First-principles data

## Si3Ge2Sn (P3m1), neutral Ge vacancy (site 1 of 2), 24-atom cell
PBE results
remark: doubtful
net spin moment of the cell: 0.443 μB
largest spin moment on one atom: 0.076 μB

## InGa4AlSb6 (P3m1), Sb_{Ga}⁰ defect (site 4 of 4), 36-atom simulation cell
PBE results
remark: doubtful
net spin moment of the cell: 0.445 μB
largest spin moment on one atom: 0.037 μB

## GaAlAsSb (P3m1)
PBEsol+D3(BJ) results
remark: doubtful: it includes the strain energy of another functional's geometry
formation energy: -0.13 eV per atom

## Zn2SeTe(11-20) surface (R3m), 8.3 Å thick film
HSE06 results
electron affinity: 3.29 eV